1. RuRh3 (I4/mmm), (100) surface, 5.7 Å thick: DFT-PBEsol theoretical energy gap 0.0 eV
2. TaRhCoZn (I-4m2): DFT-r2SCAN theoretical energy gap 0.0 eV
3. Au4CuGa (Cmmm), (010) surface, 5.4 Å thick: DFT-PBEsol theoretical energy gap 0.0 eV
4. YbCu2Si2, slab cut parallel to the (100) plane, thickness ~8 Å, Pt replacing the outermost Cu atoms: DFT-r2SCAN (remark: 4f levels left out) theoretical energy gap 0.0 eV
5. CaCu2Al, slab cut parallel to the (11-20) plane, thickness ~10 Å, Ga replacing the outermost Al atoms: DFT-HSE06 theoretical energy gap 0.0 eV
6. AuCu2Zn (Pmmm), (110) surface, 13.1 Å thick: DFT-r2SCAN theoretical energy gap 0.0 eV
7. UOS (uranium oxysulfide) (P4/nmm): OFR2 (remark: doubtful) theoretical energy gap 0.0 eV
8. CaAu2Al (Pnma), (100) surface, 11.2 Å thick: vdW-DF2 theoretical energy gap 0.0 eV
9. MgCd3Zn2S6, slab cut parallel to the (10-10) plane, t_film ≈ 12 Å, surface ∥ parent {11-20}_hex, Se replacing the outermost S: TM theoretical energy gap 2.3 eV
10. Pt5Pd (P4/mmm), (110) surface, 5.9 Å thick: DFT-HSE06 theoretical energy gap 0.0 eV
11. YHOSe (P21/m), (100) surface, 15.4 Å thick: DFT-HSE06 theoretical energy gap 3.1 eV
12. Cs2PtF4Cl2 (I4/mmm), (100) surface, 7.0 Å thick: DFT (LDA) theoretical energy gap 2.1 eV
13. Sr3CaZn2, slab cut parallel to the (110) plane, roughly 8 angstroms thick: DFT-PBEsol theoretical energy gap 0.0 eV
14. Ti6CuGa2 (P-62m): DFT-HSE06 theoretical energy gap 0.0 eV
15. Cr2Cu2SbS6 (C2/m): M05-2X theoretical energy gap 2.3 eV
16. Sc4SnC2Se (P-6m2), (11-20) surface, 5.1 Å thick: DFT-r2SCAN theoretical energy gap 0.2 eV
17. MgSc4PdCu2 (R-3m), (11-20) surface, 9.3 Å thick: HSE12s theoretical energy gap 0.0 eV
18. Zr2TaSe6 (C2/m), two-dimensional structure, 2L: r2SCAN+D3(BJ) theoretical energy gap 0.0 eV
19. BaPt2Ga2, slab cut parallel to the (100) plane, thickness ~9 Å, In replacing the outermost Ga atoms: DFT-PBEsol theoretical energy gap 0.0 eV
20. L12 AuCu3 (Pm-3m), (311) surface, 6.7 Å film: DFT-HSE06 theoretical energy gap 0.0 eV [lab value: bulk AuCu3 (Pm-3m): band gap = 0 eV (a metal, no gap)]
21. Mg2Zn3SSe4 (Imm2): HISS theoretical energy gap 3.2 eV
22. La4PdRh3 (Cm): DFT-PBEsol theoretical energy gap 0.0 eV
23. TiPt8 (I4/mmm), (100) surface, 16.6 Å thick: DFT-PBEsol theoretical energy gap 0.0 eV
24. CuBiO2 (C2/m), (010) surface, 9.0 Å thick: AM05 theoretical energy gap 1.0 eV